Task: estimate the PBEsol ΔSCF on r2SCAN+rVV10 geometries result for a surface Ge atom (bonded to 3 Ge, and to Si of the adsorbate; 0.4 Å below the adsorbate-free surface's top heavy atom) beside reacted SiH2Cl2 (split into ClH2Si (on Ge) and Cl (on Ge)) on clean Ge(100)-p(2×2) with buckled dimers (surface coverage 0.78 nm⁻²) (remark: its lab check passed, but had no case like this; a 3p hole stands in for the 3d one; other products may be lower).
Answer: Ge 3d5/2 BE (vs. E_vac of the adsorbate-free surface, one-point calibration to experiment) 33.88 eV and ΔE_B(Ge 3d5/2) relative to the substrate line 0.06 eV